Simulation summary

When Mg2ZnCdPt2O8 (space group Imm2) is calculated with PBEsol (remark: doubtful), the εs is 10.
When SbGaPAs (space group #160) is calculated with r2SCAN, the calculated energy band gap is 0.0 eV.
When YNi2Si2 (space group #139) is calculated with PET-OMAD-S (machine-learned potential), the C44 is 83.81 GPa, the Poisson's ratio (Hill) is 0.289, the vL (polycrystal) is 6.179 km/s, the transverse sound velocity vt of the polycrystalline aggregate is 3.367 km/s and the Debye temperature (elastic) is 457.7 K.
When Cu5Al (space group #216) is calculated with WC, the calculated energy band gap is 0.0 eV.